We ran transition-state theory on HSE06-D3(BJ)//r2SCAN+rVV10 (no better than guessing on published processes) on the initial uptake of PH3 with no inhibitor on Cl/Si(100)-(2×1) (1 Cl per dimer atom) vs a-SiO2 (OH density 4.1 nm⁻²) (precursor partial pressure 10 Pa) (remark: r2SCAN+rVV10 missed its lab check on sticking probabilities; first steps on ideal surfaces, not a film's selectivity; one patch of a glass that a learned potential made; the limits are for a further step that takes 1 s or no time; the slab has a lower form; this approach missed its lab check on selectivity) and found that its lower-bound log10 uptake selectivity (rate on Cl-terminated Si over rate on SiO2) at 400 °C is 8.3, its lower-bound log10 uptake selectivity (rate on Cl-terminated Si over rate on SiO2) at 500 °C is 7.2, its lower-bound log10 uptake selectivity (rate on Cl-terminated Si over rate on SiO2) at 600 °C is 6.3, its upper limit of log10 selectivity (ratio of uptake rates) for Cl-terminated Si over SiO2 at 400 °C is 12.4, its upper limit of log10 selectivity (ratio of uptake rates) for Cl-terminated Si over SiO2 at 500 °C is 11.9 and its upper limit of log10 selectivity (ratio of uptake rates) for Cl-terminated Si over SiO2 at 600 °C is 10.6.